Computed values

## decomposition of AlH(CH3)2* to Al(CH3)2* + H* over Al/Ir-terminated IrAl(110) in the presence of coadsorbed CH2CHCH2 (2.9 nm⁻²), surface cell area 1.02 nm²
rev-vdW-DF2 results
remark: an earlier saddle may be higher
breaking Al-H bond distance at the TS: 3.57 Å
absolute value of the transition-state imaginary frequency, frozen slab: 513 cm^-1
q_ads(TS), net Bader charge: 0.37 e
zero-point energy contribution to the forward activation barrier: -0.07 eV

## hydroxylated h-La2O3(0001) with 10.0 OH nm⁻², surface O atom (bonded to 2 La, and to Si of the adsorbate; accepting an H bond from O; level with the adsorbate-free surface's top heavy atom) beside the adsorbed product of the step O-H* + SiH3(NiPr2) → O-SiH3* + HNiPr2, 0.83 nm⁻² coverage
HSE06 ΔSCF on r2SCAN+rVV10 geometries results
remark: its lab check passed, but had no case like this; one of several forms of this termination; the surface is metastable, as it has a lower form; the substrate's O line converged slowly; the product may have lower forms; a little less sure, as it converged slowly
ΔBE(O 1s) vs. the substrate peak: 2.13 eV

## CH2* + O* → CH* + OH* on Rh(100)
rev-vdW-DF2 results
remark: this method missed its lab check
activation barrier from reactants adsorbed at infinite separation: 0.83 eV

## gaseous Zr(GeH3)Cl3, name: trichloro(germyl)zirconium
ωB97M-V//ωB97X-D3(BJ) results
remark: not checked against measurements
adiabatic ionisation potential (AIP) for forming the rearranged cation: 8.84 eV

## Si–Si bond rupture in aqueous medium with F⁻ as the etching species (silicon represented by the cluster Si(SiH3)(OH)2–SiH3), explicit solvation by 4 further H2O, 1 mol dm⁻³ etchant, by an associative mechanism
r2SCAN-D4/SMD//B3LYP-D4 results
remark: this method missed its lab check; in ωB97M-V/SMD it lies below a neighboring minimum, so is no barrier from that side
free energy of the third activated complex (H transfer) relative to the sum of the individual reactant free energies at 25 °C: 7.2 kJ/mol

## parallel bilayer of GaSe-type AlSe on GaSe in AbbA BccB stacking, stacking listed bottom to top, anions in uppercase, layers strained to a common in-plane lattice constant
LDA results
remark: not checked against measurements
VB edge position relative to E_vac on the upper side: -5.671 eV
conduction band edge with respect to the vacuum level above the slab: -4.183 eV

## otherwise clean Si0.5Ge0.5(001)(2×1) of an unrelaxed epilayer lattice-locked to silicon, −2.0% biaxial strain, reaction SiH2CH3* → SiH2* + CH3* (decomposition of an adsorbed fragment; the group's CH3 moves to a surface Si atom that is two bonds from its site, and its Si atom bonds to a surface Ge atom that is two bonds from its site) at the two atoms of one dimer (Si-SiH2CH3 and Si-H), 2.36 nm² surface cell
RPBE//r2SCAN+rVV10 results
remark: not checked against measurements; a state with two lone dangling bonds may have a lower, spin-polarized form; one random arrangement of the alloy; the reference surface relaxed to a lower form
ΔE_rxn: 0.26 eV

## clean Al(111) surface after addition of 4.8 O/nm², recoil ejection of Al from the surface, outward normal kick of 6.754 eV, Al site with 8 Al-Al and 2 Al-O bonds to the surface, 0.70 Å down from the uppermost atom, 0.83 nm² surface cell at 0 K, one trajectory
r2SCAN molecular dynamics results
F_restoring on Al at t = 66.42 fs: 1.43 eV/Å
F_restoring on Al at t = 83.76 fs: 0.96 eV/Å
F_restoring on Al at t = 104.76 fs: 0.40 eV/Å
F_restoring on Al at t = 128.76 fs: 0.29 eV/Å

## α-cristobalite SiO2(101) with 4.9 single silanols per nm², N atom (in a molecule with no bond to the surface; bonded to 2 C and Zr; one of 4 alike) of intact adsorbed Zr(NEtMe)4, coverage 0.61 per nm²
HSE06 ΔSCF on r2SCAN+rVV10 geometries results
remark: its lab check passed, but had no case like this; at best metastable, as a reacted form is lower
N 1s binding energy (referenced to the vacuum level of the adsorbate-free surface, calibrated to one measured line): 402.98 eV

## Mo interstitial in a-La2Si2O7, charge state +4, averaged over cells
r2SCAN results
remark: a learned potential made the glass; a saddle is unconfirmed
Bader charge of Mo at the transition state of migration: 2.21 e
net spin moment at the migration saddle point: 2 Bohr magnetons
distance from Mo to its nearest atom at the transition state of migration: 1.89 Å
strain energy of the glass at the transition state of migration: 13.60 eV

## bare (0001)-oriented cobalt surface, ordered monolayer of the phosphonic acid C7H9O3P (R-PO(OH)2 → RPO3H* + ½ H2, R = benzyl), packing density 3.17 molecules/nm², 1 per supercell
rev-vdW-DF2 results
remark: this kind of calculation missed its lab check; such tilts were far too large
θ_tilt of the chains (vs surface normal): 70 °

## Si3Ge (P-4m2) with Zn on 2.08% of the Si sites (7.5×10²⁰ cm⁻³), ordered alloy, periodic array of neutral dopants, site beside 2 Si and 2 Ge, at the undoped r2SCAN lattice, site symmetry mm2, no spin-orbit coupling
TASK on r2SCAN geometries results
remark: not checked against measurements; another form is close in energy, and other methods may prefer it; the mass is rough, as the band is strongly mixed
carrier group velocity at the Fermi surface divided by that of the pristine host band, corrected for the array's zone folding: 0.88

## VN (space group Fm-3m), [111] tensile deformation with full transverse and shear relaxation
r2SCAN results
remark: this method missed its lab check; in r2SCAN the structure is unstable, or nearly so, even before it's strained; another distortion may set in much earlier; earlier instabilities weren't tested
ideal tensile strength (first maximum of the true stress): 114.5 GPa
σ_ideal/E: 0.294

## GaN, Ca-Be pair (Ca_{Ga}–Be_{i}), charge state +1
r2SCAN results
remark: such values missed their lab check
initial-state chemical shift of the nitrogen 1s binding energy for one atom 0.4 Å from the centre of the defect, referenced to the perfect lattice: 0.27 eV
initial-state N 1s core-level shift (CLS) in binding energy vs. pristine bulk, mean over 2 atoms 3.0 Å from the defect centre: 1.06 eV
N 1s binding energy shift from the defect-free crystal in the initial-state approximation, for one atom 3.3 Å from the defect centre (lower value of 2 site types at this distance): -0.65 eV
initial-state ΔEB(N 1s) w.r.t. perfect crystal (one atom at r = 3.3 Å from defect center, higher-valued of 2 site types at this r): 0.47 eV
initial-state N 1s core-level shift (CLS) in binding energy vs. pristine bulk, mean over 2 atoms 3.5 Å from the defect centre: -0.78 eV
initial-state chemical shift of the nitrogen 1s binding energy for one atom 4.5 Å from the centre of the defect, referenced to the perfect lattice: 0.55 eV

## c-BN, B monovacancy, μ_tot(q = 0) = 3 μB, μ_tot(q = -1) = 2 μB
r2SCAN results
remark: such values missed their lab check
reorganization energy in charge state 0, from the optimized geometry of charge state -1: 0.42 eV
dimensionless Huang–Rhys coupling constant S for the defect relaxing in charge state 0 from its charge -1 geometry: 3.5
accepting-mode phonon energy ħΩ for charge state 0, along the 0/-1 configuration coordinate: 104 meV
reorganization energy in charge state -1, from the optimized geometry of charge state 0: 0.37 eV
dimensionless Huang–Rhys coupling constant S for the defect relaxing in charge state -1 from its charge 0 geometry: 2.9
accepting-mode phonon energy ħΩ for charge state -1, along the 0/-1 configuration coordinate: 110 meV

## fluorinated (-111) face of monoclinic-phase HfO2 carrying 18.3 fluorine atoms per square nanometer, C atom (bonded to 2 F and C; one of 2 alike) of intact adsorbed hexafluorobutadiene, 0.76 nm⁻² coverage
r2SCAN ΔSCF on r2SCAN+rVV10 geometries results
remark: not checked against measurements; the surface is metastable, as it has a lower form
ΔEB(C 1s) relative to C coordinated by 2 F and one C in C4F6 gas: -0.46 eV
initial-state contribution to the C 1s core-level shift relative to C bonded to 2 F and C in gas-phase C4F6: 0.42 eV
final-state contribution to the C 1s core-level shift relative to C bonded to 2 F and C in gas-phase C4F6: -0.88 eV

## structurally amorphous Ru36W24N40, melted and then quenched
PBEsol results
remark: a learned potential made the glass
shortest W–W distance: 2.63 Å
shortest W–Ru nearest-neighbor distance: 2.38 Å
shortest W–N nearest-neighbor distance: 1.84 Å
shortest Ru–Ru distance: 2.39 Å
shortest Ru–N nearest-neighbor distance: 1.89 Å
shortest N–N distance: 2.38 Å

## Ir(CH2CHCH2)2* + O* → Ir(CH2CHCH2)(CH2CCH2)* + OH* on Ir(111)
rev-vdW-DF2 results
absolute value of the transition-state imaginary frequency, frozen slab: 1409 cm^-1
q_ads(TS), net Bader charge: -0.69 e

## TiSi2 (space group Fddd), freestanding 3.1 nm thick membrane with (111) surface orientation, made, a < b < c, 50 atomic layers thick, both surfaces Si-terminated, cut 0.28 Å above the next Si plane
r2SCAN results
remark: partly reconstructed from the ideal cut
Fermi-level DOS per atom: 0.399 states/(eV atom)

## Sn at the symmetric (11-23)[1-100] tilt GB in Ru (hcp), solute in place of Ru, solute density per area 3.63 nm⁻²
r2SCAN + Landauer transport results
remark: this method missed its lab check on pure metals' clean boundaries; may not be converged
ΔRA relative to the clean boundary: 0.045 fΩ m²
RA: 0.694 fΩ m²
mean probability of electron backscattering at the interface: 54.7 %
Landauer G/A: 0.7884 ×10¹⁵ S/m²

## amorphous Ga-Zn oxide (Ga:Zn = 5:1), O atom (bonded to 2 Ga and 2 Zn; to 2 Ga and 1 Zn without the defect; 2.42 Å from the defect) at an O vacancy with one H 2.8 Å away (charge -1; as H on metal; the missing O was bonded to 3 Ga; the metals nearest to the vacant site are Ga at 1.5 Å, Ga at 1.6 Å, Ga at 2.3 Å, Ga at 2.9 Å and Ga at 3.1 Å)
LAK on r2SCAN geometries results
remark: such values missed their lab check; a learned potential made the glass; metals trap two of the electrons
electric quadrupole coupling constant C_Q of the O-17 nucleus: 2.99 MHz

## a Ge dangling bond (backed by three Ge) near the interface of GeO2 on Ge(001), 0.9 Å into the Ge from interface 1, total charge 0, reaction: Ge-H → bare Ge + H on a nearby anion
RPBE results
remark: one path at one site in one model; not checked against measurements
forward energy barrier: 0.37 eV
reverse activation energy: 0.17 eV
reaction energy (negative = exothermic): 0.20 eV

## one adsorbed S atom on an Ta(110) substrate
PBEsol results
remark: not checked against measurements
adatom binding energy relative to the free atom (negative = bound): -7.079 eV

## W4 cluster adsorbed on clean IrO2(110)
r2SCAN+rVV10 results
remark: the thin slab distorts; this method missed its lab check; reactions weren't searched for, so a lower one may exist
energy of the surface-bond-breaking configuration relative to the lowest-energy intact configuration: -5.91 eV